Computed values

Co4PdNi(11-20) surface [P-6m2, No. 187] (5.1-Å-thick slab) was studied in r2SCAN, where its specific surface energy equals 2.21 J/m². Co2NiCu(100) surface [I-4m2, No. 119] (7.0-Å-thick slab) was studied in r2SCAN (remark: doubtful: it includes the strain energy of another functional's geometry), where its specific surface energy equals 2.24 J/m². Within r2SCAN, InAl3P2As2(010) surface [Cm, No. 8] (8.0-Å-thick slab) is found to have a specific surface energy of 0.84 J/m². The (10-11) surface of WRh3 [P63/mmc] (9.6 Å film) was studied in HSE06 (remark: doubtful: it includes the strain energy of another functional's geometry), where its specific surface energy equals 3.13 J/m². HfPdSi(010) surface [P2_1/m, No. 11] (5.8-Å-thick slab) was studied in rev-vdW-DF2 (remark: doubtful: it includes the strain energy of another functional's geometry), where its specific surface energy equals 2.50 J/m². Within HSE03, PdTl2F6(110) surface [Fm-3m, No. 225] (12.1-Å-thick slab) (remark: doubtful: it includes the strain energy of another functional's geometry) is found to have a specific surface energy of 0.10 J/m². Within PBEsol, Ti5Ru4Rh(110) surface [P4/mmm, No. 123] (8.6-Å-thick slab) is found to have a specific surface energy of 2.62 J/m². Within PET-OMat-S (machine-learned potential), Ru5Rh(100) surface [C2/m, No. 12] (12.3-Å-thick slab) is found to have a specific surface energy of 3.09 J/m². Within PET-MAD-S 1.6 (machine-learned potential), K2CuNbSe4(100) surface [Fddd, No. 70] (7.1-Å-thick slab) is found to have a specific surface energy of 0.94 J/m². SrSbS2I(110) surface [P2_1/m, No. 11] (4.2-Å-thick slab) was studied in PET-OMat-S (machine-learned potential), where its specific surface energy equals 0.11 J/m². La2ZnIn(110) surface [P4/mmm, No. 123] (5.3-Å-thick slab) was studied in HSE12 (remark: doubtful: it includes the strain energy of another functional's geometry), where its specific surface energy equals 0.88 J/m². BaLaAl2Ge2(11-20) surface [P-3m1, No. 164] (8.6-Å-thick slab) was studied in PET-OMAD-S (machine-learned potential), where its specific surface energy equals 0.78 J/m².